Relaxed structures from a DFT study of Ag (Fm-3m); in tension along [100]

They can include metastable forms, forms that only their symmetry keeps from distorting, and reference structures, such as a clean host or a free molecule. Many lattices were held, and may come from another functional.

The crystal (Ag), relaxed in r2SCAN with its tensile strain held at 1% and its other strains free:
{"group": "I4/mmm", "cell": {"a": 2.891, "c": 4.147}, "sites": [["Ag", "2a", 0, 0, 0]]}

The crystal (Ag), relaxed in r2SCAN with its tensile strain held at 2.5% and its other strains free:
{"group": "I4/mmm", "cell": {"a": 2.874, "c": 4.209}, "sites": [["Ag", "2a", 0, 0, 0]]}

The crystal (Ag), relaxed in r2SCAN with its tensile strain held at 5% and its other strains free:
{"group": "I4/mmm", "cell": {"a": 2.848, "c": 4.311}, "sites": [["Ag", "2a", 0, 0, 0]]}

The crystal (Ag), relaxed in r2SCAN with its tensile strain held at 7.5% and its other strains free:
{"group": "I4/mmm", "cell": {"a": 2.826, "c": 4.414}, "sites": [["Ag", "2a", 0, 0, 0]]}

The crystal (Ag), relaxed in r2SCAN with its tensile strain held at 10% and its other strains free:
{"group": "I4/mmm", "cell": {"a": 2.807, "c": 4.517}, "sites": [["Ag", "2a", 0, 0, 0]]}

The crystal (Ag), relaxed in r2SCAN with its tensile strain held at 12.5% and its other strains free:
{"group": "I4/mmm", "cell": {"a": 2.79, "c": 4.619}, "sites": [["Ag", "2a", 0, 0, 0]]}

The crystal (Ag), relaxed in r2SCAN with its tensile strain held at 15% and its other strains free:
{"group": "I4/mmm", "cell": {"a": 2.775, "c": 4.722}, "sites": [["Ag", "2a", 0, 0, 0]]}

The crystal (Ag), relaxed in r2SCAN with its tensile strain held at 17.5% and its other strains free:
{"group": "I4/mmm", "cell": {"a": 2.762, "c": 4.825}, "sites": [["Ag", "2a", 0, 0, 0]]}

The crystal (Ag), relaxed in r2SCAN with its tensile strain held at 20% and its other strains free:
{"group": "I4/mmm", "cell": {"a": 2.751, "c": 4.927}, "sites": [["Ag", "2a", 0, 0, 0]]}

The crystal (Ag), relaxed in r2SCAN with its tensile strain held at 22.5% and its other strains free:
{"group": "I4/mmm", "cell": {"a": 2.742, "c": 5.03}, "sites": [["Ag", "2a", 0, 0, 0]]}

The crystal (Ag), relaxed in r2SCAN with its tensile strain held at 25% and its other strains free:
{"group": "I4/mmm", "cell": {"a": 2.734, "c": 5.133}, "sites": [["Ag", "2a", 0, 0, 0]]}

The crystal (Ag), relaxed in r2SCAN with its tensile strain held at 27.5% and its other strains free:
{"group": "I4/mmm", "cell": {"a": 2.728, "c": 5.235}, "sites": [["Ag", "2a", 0, 0, 0]]}

The crystal (Ag), relaxed in r2SCAN with its tensile strain held at 30% and its other strains free:
{"group": "I4/mmm", "cell": {"a": 2.722, "c": 5.338}, "sites": [["Ag", "2a", 0, 0, 0]]}

The crystal (Ag), relaxed in r2SCAN with its tensile strain held at 32.5% and its other strains free:
{"group": "I4/mmm", "cell": {"a": 2.717, "c": 5.441}, "sites": [["Ag", "2a", 0, 0, 0]]}

The crystal (Ag), relaxed in r2SCAN with its tensile strain held at 37.5% and its other strains free:
{"group": "I4/mmm", "cell": {"a": 2.708, "c": 5.646}, "sites": [["Ag", "2a", 0, 0, 0]]}

The crystal (Ag), relaxed in r2SCAN with its tensile strain held at 40% and its other strains free:
{"group": "I4/mmm", "cell": {"a": 2.705, "c": 5.748}, "sites": [["Ag", "2a", 0, 0, 0]]}

The crystal (Ag), relaxed in r2SCAN with its tensile strain held at 42.5% and its other strains free:
{"group": "I4/mmm", "cell": {"a": 2.701, "c": 5.851}, "sites": [["Ag", "2a", 0, 0, 0]]}

The crystal (Ag), relaxed in r2SCAN with its tensile strain held at 35% and its other strains free:
{"group": "I4/mmm", "cell": {"a": 2.712, "c": 5.543}, "sites": [["Ag", "2a", 0, 0, 0]]}

The crystal (Ag), relaxed in PBEsol with its tensile strain held at 1% and its other strains free:
{"group": "I4/mmm", "cell": {"a": 2.855, "c": 4.095}, "sites": [["Ag", "2a", 0, 0, 0]]}

The crystal (Ag), relaxed in PBEsol with its tensile strain held at 2.5% and its other strains free:
{"group": "I4/mmm", "cell": {"a": 2.839, "c": 4.156}, "sites": [["Ag", "2a", 0, 0, 0]]}

The crystal (Ag), relaxed in PBEsol with its tensile strain held at 5% and its other strains free:
{"group": "I4/mmm", "cell": {"a": 2.814, "c": 4.257}, "sites": [["Ag", "2a", 0, 0, 0]]}

The crystal (Ag), relaxed in PBEsol with its tensile strain held at 7.5% and its other strains free:
{"group": "I4/mmm", "cell": {"a": 2.792, "c": 4.359}, "sites": [["Ag", "2a", 0, 0, 0]]}

The crystal (Ag), relaxed in PBEsol with its tensile strain held at 10% and its other strains free:
{"group": "I4/mmm", "cell": {"a": 2.773, "c": 4.46}, "sites": [["Ag", "2a", 0, 0, 0]]}

The crystal (Ag), relaxed in PBEsol with its tensile strain held at 12.5% and its other strains free:
{"group": "I4/mmm", "cell": {"a": 2.756, "c": 4.562}, "sites": [["Ag", "2a", 0, 0, 0]]}

The crystal (Ag), relaxed in PBEsol with its tensile strain held at 15% and its other strains free:
{"group": "I4/mmm", "cell": {"a": 2.742, "c": 4.663}, "sites": [["Ag", "2a", 0, 0, 0]]}

The crystal (Ag), relaxed in PBEsol with its tensile strain held at 17.5% and its other strains free:
{"group": "I4/mmm", "cell": {"a": 2.73, "c": 4.764}, "sites": [["Ag", "2a", 0, 0, 0]]}

The crystal (Ag), relaxed in PBEsol with its tensile strain held at 20% and its other strains free:
{"group": "I4/mmm", "cell": {"a": 2.72, "c": 4.866}, "sites": [["Ag", "2a", 0, 0, 0]]}

The crystal (Ag), relaxed in PBEsol with its tensile strain held at 22.5% and its other strains free:
{"group": "I4/mmm", "cell": {"a": 2.711, "c": 4.967}, "sites": [["Ag", "2a", 0, 0, 0]]}

The crystal (Ag), relaxed in PBEsol with its tensile strain held at 25% and its other strains free:
{"group": "I4/mmm", "cell": {"a": 2.704, "c": 5.068}, "sites": [["Ag", "2a", 0, 0, 0]]}

The crystal (Ag), relaxed in PBEsol with its tensile strain held at 27.5% and its other strains free:
{"group": "I4/mmm", "cell": {"a": 2.697, "c": 5.17}, "sites": [["Ag", "2a", 0, 0, 0]]}

The crystal (Ag), relaxed in PBEsol with its tensile strain held at 30% and its other strains free:
{"group": "I4/mmm", "cell": {"a": 2.693, "c": 5.271}, "sites": [["Ag", "2a", 0, 0, 0]]}

The crystal (Ag), relaxed in PBEsol with its tensile strain held at 32.5% and its other strains free:
{"group": "I4/mmm", "cell": {"a": 2.687, "c": 5.373}, "sites": [["Ag", "2a", 0, 0, 0]]}

The crystal (Ag), relaxed in PBEsol with its tensile strain held at 37.5% and its other strains free:
{"group": "I4/mmm", "cell": {"a": 2.681, "c": 5.575}, "sites": [["Ag", "2a", 0, 0, 0]]}

The crystal (Ag), relaxed in PBEsol with its tensile strain held at 40% and its other strains free:
{"group": "I4/mmm", "cell": {"a": 2.678, "c": 5.677}, "sites": [["Ag", "2a", 0, 0, 0]]}

The crystal (Ag), relaxed in PBEsol with its tensile strain held at 42.5% and its other strains free:
{"group": "I4/mmm", "cell": {"a": 2.675, "c": 5.778}, "sites": [["Ag", "2a", 0, 0, 0]]}

The crystal (Ag), relaxed in PBEsol with its tensile strain held at 35% and its other strains free:
{"group": "I4/mmm", "cell": {"a": 2.684, "c": 5.474}, "sites": [["Ag", "2a", 0, 0, 0]]}

The crystal (Ag), relaxed in RPBE with its tensile strain held at 1% and its other strains free:
{"group": "I4/mmm", "cell": {"a": 2.966, "c": 4.254}, "sites": [["Ag", "2a", 0, 0, 0]]}

The crystal (Ag), relaxed in RPBE with its tensile strain held at 2.5% and its other strains free:
{"group": "I4/mmm", "cell": {"a": 2.949, "c": 4.317}, "sites": [["Ag", "2a", 0, 0, 0]]}

The crystal (Ag), relaxed in RPBE with its tensile strain held at 5% and its other strains free:
{"group": "I4/mmm", "cell": {"a": 2.924, "c": 4.422}, "sites": [["Ag", "2a", 0, 0, 0]]}

The crystal (Ag), relaxed in RPBE with its tensile strain held at 7.5% and its other strains free:
{"group": "I4/mmm", "cell": {"a": 2.902, "c": 4.527}, "sites": [["Ag", "2a", 0, 0, 0]]}

The crystal (Ag), relaxed in RPBE with its tensile strain held at 10% and its other strains free:
{"group": "I4/mmm", "cell": {"a": 2.883, "c": 4.633}, "sites": [["Ag", "2a", 0, 0, 0]]}

The crystal (Ag), relaxed in RPBE with its tensile strain held at 12.5% and its other strains free:
{"group": "I4/mmm", "cell": {"a": 2.867, "c": 4.738}, "sites": [["Ag", "2a", 0, 0, 0]]}

The crystal (Ag), relaxed in RPBE with its tensile strain held at 15% and its other strains free:
{"group": "I4/mmm", "cell": {"a": 2.853, "c": 4.843}, "sites": [["Ag", "2a", 0, 0, 0]]}

The crystal (Ag), relaxed in RPBE with its tensile strain held at 17.5% and its other strains free:
{"group": "I4/mmm", "cell": {"a": 2.842, "c": 4.948}, "sites": [["Ag", "2a", 0, 0, 0]]}

The crystal (Ag), relaxed in RPBE with its tensile strain held at 20% and its other strains free:
{"group": "I4/mmm", "cell": {"a": 2.832, "c": 5.054}, "sites": [["Ag", "2a", 0, 0, 0]]}

The crystal (Ag), relaxed in RPBE with its tensile strain held at 22.5% and its other strains free:
{"group": "I4/mmm", "cell": {"a": 2.823, "c": 5.159}, "sites": [["Ag", "2a", 0, 0, 0]]}

The crystal (Ag), relaxed in RPBE with its tensile strain held at 25% and its other strains free:
{"group": "I4/mmm", "cell": {"a": 2.817, "c": 5.264}, "sites": [["Ag", "2a", 0, 0, 0]]}

The crystal (Ag), relaxed in RPBE with its tensile strain held at 27.5% and its other strains free:
{"group": "I4/mmm", "cell": {"a": 2.811, "c": 5.37}, "sites": [["Ag", "2a", 0, 0, 0]]}

The crystal (Ag), relaxed in RPBE with its tensile strain held at 30% and its other strains free:
{"group": "I4/mmm", "cell": {"a": 2.807, "c": 5.475}, "sites": [["Ag", "2a", 0, 0, 0]]}

The crystal (Ag), relaxed in RPBE with its tensile strain held at 35% and its other strains free:
{"group": "I4/mmm", "cell": {"a": 2.799, "c": 5.686}, "sites": [["Ag", "2a", 0, 0, 0]]}

The crystal (Ag), relaxed in RPBE with its tensile strain held at 37.5% and its other strains free:
{"group": "I4/mmm", "cell": {"a": 2.794, "c": 5.791}, "sites": [["Ag", "2a", 0, 0, 0]]}

The crystal (Ag), relaxed in RPBE with its tensile strain held at 32.5% and its other strains free:
{"group": "I4/mmm", "cell": {"a": 2.802, "c": 5.58}, "sites": [["Ag", "2a", 0, 0, 0]]}
